DFT results

Q: What does HSE06 give for NiSi2(111)/Si(111) interface (type B) with Pt substituted for Ni (1.95 × 10¹⁴ atoms per square centimeter) (remark: an idealized interface; the same calculation in r2SCAN failed its lab check)?
A: The energy relative to the main interface site (in place of Ni, in the second atomic layer of NiSi2) is 0.00 eV and the energy relative to the main interface site (in place of Ni, in the interior of NiSi2) is 0.12 eV.

Task: estimate the r2SCAN with HSE06 band edges result for Pt3Si on CdSe(0001) (remark: this method failed its lab check).
Answer: electron barrier 0.04 eV and hole barrier 1.37 eV

Q: What does r2SCAN+rVV10 give for Re (0001) bonded to FeSi-type RhSi (001)?
A: The work of separation is 4.15 J/m², the work of adhesion (at most twice the metal's surface energy) is 4.15 J/m², the contact angle is 73 degrees and the spacing is 1.99 Å.

Task: estimate the r2SCAN+rVV10 with HSE06 band edges result for Nb (110) bonded to fluorite-type CaF2 (110).
Answer: electron barrier 2.92 eV

Task: estimate the r2SCAN+rVV10 result for cubic GaN (110) on top of orthorhombic BaSi2O5 (100).
Answer: work of separation 0.93 J/m², shortest distance across 2.02 Å and interface dipole 2.97 eV

Q: What does HSE06+SOC give for the interface of AlxGa1−xP (x = 0.4375) with AlxGa1−xP (x = 0.75), strained to GaP (110)?
A: The electron barrier from the first layer into the second is -0.184 eV, the hole barrier from the first layer into the second is 0.177 eV, the calculated first layer's gap is 2.202 eV and the calculated second layer's gap is 2.196 eV.

Task: estimate the r2SCAN+rVV10 with HSE06 band edges result for HfSe3 on PtSe2.
Answer: electron barrier from the lower sheet into the upper -0.569 eV

Task: estimate the r2SCAN+rVV10 result for 1L MoSSe (S side down) supported on NiAl (110).
Answer: unrelaxed work of separation 0.876 J/m², spacing 2.333 Å, work function of the contact 4.873 eV and change of vacuum level on adding the sheet -0.655 eV